First-principles data

At the vdW-DF-C09 level, the Si_Ti defect in TiZr2HfO8 in Pm (1 in every 4 substituted) (remark: doubtful: it includes the strain energy of another functional's geometry) shows a substitution energy of 2.76 eV.
According to GGA-PBE, the (100) surface plane of MnCrB8 in C2/m (t_film = 5.4 Å) has a work function of 5.24 eV.
At the PBE+SOC level, Ta2CrV2N5 in P3m1 shows a density of states within about 0.4 eV of the Fermi level of 0.287 states/eV per atom.
According to rVV10, a two-dimensional (2D) nanosheet of GeBiSbTe4 in R3m (number of layers: 1) (remark: doubtful) has an ionization potential of 4.70 eV.
According to PBE0@PBE, AlGaInAs3 in Imm2 has a calculated band gap of 1.81 eV.
At the optB88-vdW level, the (001) surface of NbPS in Immm (12.0 Å film) shows a work function of 5.38 eV.
According to RPBE, the (010) surface plane of Ga3P2As in Imm2 (t_film = 17.8 Å) has an ionization potential of 5.10 eV.
According to GGA-PBE, a (110)-oriented slab of BiNa (~7 Å thick ({100} of the parent cubic lattice)) has a work function of 3.78 eV.